Simulation summary

At the r2SCAN meta-GGA level, rhombohedral In3P2 in R-3m (on the lattice of In3As2) shows a lowest optical phonon at the zone centre (negative if imaginary) of 50.51 cm⁻¹.